Computed values

According to DD-RSH-CAM, W on Zr's site in HfZrO4 in P21 (an ordered alloy) has a distance from the W atom to its nearest neighbour, O (charge -1) of 2.06 Å, a displacement of the W atom from the lattice site (charge -1) of 0.29 Å, a distance from the W atom to its nearest neighbour, O (charge -3) of 2.03 Å, a displacement of the W atom from the lattice site (charge -3) of 0.70 Å, a distance from the W atom to its nearest neighbour, O (charge -4) of 2.02 Å and a displacement of the W atom from the lattice site (charge -4) of 0.85 Å.

According to HSE, an interstitial W atom (Wᵢ) in zirconium dioxide (ZrO₂) in Pca2₁, no. 29 (remark: this charge state isn't settled) has a distance from the W atom to its nearest neighbour, O (charge 0) of 2.08 Å.